AgAlSi2As4 in I-4; r2SCANh, of the electrons alone, at long wavelengths; double refraction 0.063; refr. index 3.319